First-principles data

the reactant complex of the gas-phase reaction Si(CH3)3(N(CH3)2) + cyclo[OSiH2OSiH2OSiH2] → Si(CH3)3(OSiH2OSiH2OSiH2N(CH3)2), singlet; second reactant: a molecular model of a siloxane ring of three Si; surface modeled: silica; ωB97X-D3(BJ); entropy relative to the separated reactants at 298 K and 1 bar -176.7 J/(mol K); sum of Hirshfeld charges on the atoms of the first reactant 0.18 e
CH3C(CH2)OH* → CH3C(CH)OH* + H* on Ru/Si-terminated RuSi(110) with the CsCl structure; harmonic transition-state theory on rev-vdW-DF2 (remark: this method missed its lab check on barriers); log₁₀ of the forward rate constant k_f (s⁻¹) at 200 °C 3.5; log₁₀ of the forward rate constant k_f (s⁻¹) at 300 °C 5.0; log₁₀ of the forward rate constant k_f (s⁻¹) at 400 °C 6.1; log10 of the backward rate constant in site⁻¹ s⁻¹ at 300 °C and unit coverages 7.3; log10 γ at 300 °C, γ = reaction probability per gas-surface collision -4.3
hydroxylated α-Al2O3(0001), with 15.3 bridging OH per nm², Si atom (in Cl5Si2; bonded to 3 Cl and Si) of the adsorbed product of the step O-H* + Si2Cl6 → O-Si(SiCl3)Cl2* + HCl (SiCl3 = trichlorosilyl), coverage 0.73 per nm²; r²SCAN ΔSCF on r²SCAN+rVV10 geometries (remark: its lab check passed, but had no case like this; the product may have lower forms); binding energy E_b of the silicon 2p3/2 level with respect to the vacuum level of the surface without adsorbates (calibrated to one measured line) 105.95 eV
a-SiO2 surface at a coverage of 4.1 OH/nm², band of the symmetric Si-Cl stretch of Cl bonded to Si (mixed with the motion of the slab's own bonds; skeletal bend at Si bonded to three Cl and O; one mode per cell) at the reacting site after the step O-H* + SiCl4 → O-SiCl3* + HCl, 1.5 nm² cell; rev-vdW-DF2 (remark: one small patch, and a learned potential made the glass; the product may have lower forms); ⟨d⟩ of the stretching bonds 2.044 Å
rutile TiO2 with 2 Ti replaced by Al and 1 oxygen vacancy in a supercell of 8 formula units, lowest arrangement found, (110) film strained 50% of the way to the lattice of MoO2, space group Cm; DD-PBE0 on r²SCAN+rVV10 geometries (remark: not checked against measurements); calculated bandgap energy 3.75 eV
hydroxylated ZrO2 (monoclinic) (-111), 4.5 bridging OH/nm^2, reaction O-H* + O-Hf(C5H5)(NMe2)2* → (O)2Hf(C5H5)(NMe2)* + HNMe2 (later ligand exchange; following O-H* + HfCp(NMe2)3 → O-Hf(C5H5)(NMe2)2* + HNMe2; the grafted Hf is bonded to two O of the surface), 1.33 nm² cell; r²SCAN+rVV10; R(H-N) in the transition-state geometry, new bond 1.41 Å; d(O–H) at the TS (bond cleaved) 1.13 Å; d(Hf–N) at the TS (bond cleaved) 2.25 Å; lower bound on the imaginary frequency of the transition state 363 1/cm
the 180° domain wall on (10-10) in wurtzite Zn0.833Cd0.167O, the zigzag inversion boundary IDB*, one random arrangement of 216 sites; PBEsol on r²SCAN+rVV10 geometries (remark: not checked against measurements); E_DW 144 mJ/m²; mean DW migration barrier, planar wall, per step 227 mJ/m²
gas-phase dissociative ionization e⁻ + CrMe2 → CrMe + CH3⁺ + 2 e⁻; r²SCAN-D4//ωB97X-D3(BJ) (remark: not checked against measurements); thermochemical threshold E_th(0 K) 12.08 eV
adsorbed CH3C on the Co/Si-terminated (100) surface of CoSi, 1.17 nm² cell; optB88-vdW//rev-vdW-DF2 (remark: not checked against measurements; the surface itself rearranges; lies above a mixture of thinner and denser layers in rev-vdW-DF2); adsorbate formation energy averaged over the layer, 9.4 nm⁻², with chemical potentials set by CH4(g) and H2(g) 2.51 eV
tetragonal lead(II) titanate, Cr replacing Ti, in the growth that favours it most, with chemical potentials relative to the elements of -3.9 eV for Cr and -7.27 eV for Ti; r²SCAN with HSE06 band edges (remark: not checked against measurements); defect formation energy at the valence band maximum (q = +2) -0.49 eV; defect formation energy at the valence band maximum (q = +1) -0.27 eV; defect formation energy at the valence band maximum (q = 0) 0.67 eV; defect formation energy at the valence band maximum (q = -1) 2.00 eV
aqueous half-reaction [Ni(OH)3(H2O)3] + H⁺ + e⁻ ⇌ [Ni(OH)2(H2O)4]; ωB97M-V/SMD//B3LYP-D4 with 12 explicit outer waters (remark: the method's mean absolute error on like measurements is 0.19 V); standard half-cell reduction potential versus SHE 2.12 V
tetragonal barium metatitanate, interstitial Mo; r²SCAN (remark: the perfect host is probably unstable at 0 K; the spin is unsure; a lower state may be missing); no. of unpaired electrons for defect charge +6 0.0; no. of unpaired electrons for defect charge +5 1; no. of unpaired electrons for defect charge +4 2; no. of unpaired electrons for defect charge +3 3; no. of unpaired electrons for defect charge +2 4; no. of unpaired electrons for defect charge +1 3
Si–H bond-breaking reaction of Si(GeH3)3–H, a cluster model for SiGe, with OH⁻(aq), 3 further explicit waters, etchant at 1 mol/L, associative path; LC-ωPBE-D3(BJ)/SMD//B3LYP-D4 (remark: this method missed its lab check; in ωB97M-V/SMD it lies below a neighboring minimum, so is no barrier from that side); relative Gibbs energy of the third transition state (hydrogen transfer, 25 °C, separated reactants = 0) 70.1 kJ/mol
m-hafnium(IV) oxide, Hg replacing Hf, net spin 1 μB at charge +1 and 0 μB at charge 0; r²SCAN (remark: this method missed its lab check); charge-state transition level (1+/0) referenced to the VBM 0.54 eV; charge-state transition level (1+/0) under the CBM 4.05 eV
boron-doped germanium (Fd-3m) with a substitutional dopant concentration of 3.4×10²⁰ cm⁻³ (0.781 at.%), periodic array of neutral dopants, at the undoped r2SCAN lattice, no spin-orbit coupling, conduction band edge taken at L; r²SCAN (remark: the same calculation in HSE06 missed its lab check; the band edge that is followed isn't the host's outermost in this method); calculated host band gap change from the same number of free holes alone (jellium countercharge, no dopant atoms) 0.004 eV
amorphous phase of In-Ga-Zn-O with 2:3:1 cation stoichiometry, Ga atom (bonded to 4 O at 1.80 to 1.88 Å), defect-free, quenched sample 2; HSE06 on r²SCAN geometries (remark: such values missed their lab check; a learned potential made the glass); C_Q (e²qQ/h) of ⁷¹Ga -16.0 MHz